First-principles data

[r²SCAN+rVV10] KPtSb (P6_3/mmc): net magnetic moment μ = 0.00 μB per atom
[our DFT code (r²SCAN)] GaSb doped to 10^19.45 cm⁻³ with tin, grown at 700 °C in 10^−1 bar of hydrogen with the anion chemical potential a fraction 0 of the way from the anion-poor to the anion-rich limit, and subsequently annealed at 450 °C: log₁₀ of the hole density in cm⁻³ = 19.86, log₁₀(compensating charge density/cm⁻³) = 15.91, log10 dopant solubility [cm^-3] = 20.53, dopant supersaturation = -0.429 eV
[HSE06] Ba2AlSbO6 (Fm-3m): computed min. direct gap = 3.27 eV
[r²SCAN] LaIr2Al2 (P4/nmm): formation enthalpy = -0.97 eV atom⁻¹
[r²SCAN] LiPmF4 (I41/a) (remark: 4f moments left out): net magnetic moment μ = 0.00 μB per atom
[r²SCAN] La3Pt9H (R3m), no spin: average volume per atom = 18.2 Å³/atom
[r²SCAN, from the elastic constants] Mg3Ti2O5 (R-3m): compressional wave speed in the polycrystal = 9.71 km s⁻¹, polycrystalline transverse sound velocity = 6.06 km s⁻¹, Debye characteristic temperature from elastic data = 944 K
[r²SCAN+rVV10] BaAlAc3Te3 (Pm-3m): net magnetic moment μ = 0.00 μB per atom
[HSE06] chalcopyrite CuAlSe2 (I-42d): computed min. direct gap = 2.28 eV, calculated density = 4.70 g/cc, energy relative to competing phases = -77 meV atom⁻¹; vs experiment: band gap 2.6 eV, density 4.7 g/cm³ (chalcopyrite)
[r²SCAN+rVV10] (001) Ta7Mo2Hg surface (P4/nmm): E_surf = 0.97 J/m²
[VASP (RPBE)] Pt3Ag/Pt(111), 350 °C, 100 Pa (remark: counted from water less hydrogen): ΔE(O*) = 1.06 eV
[rev-vdW-DF2] KTlCuCl3 (Cmcm): calculated density = 4.45 g/cc, energy relative to competing phases = 6 meV atom⁻¹
[r²SCAN+rVV10] Tl2OBr2Cl2 (I4/mmm): average volume per atom = 27.5 Å³/atom
[r²SCAN] Ba(BrO3)Br (R3m): net magnetic moment μ = 0.00 μB per atom
[r²SCAN] Ba2Pd2Cd (Immm): net magnetic moment μ = 0.00 μB per atom
[PBE] BaSrIr (F-43m): formation enthalpy = -0.09 eV atom⁻¹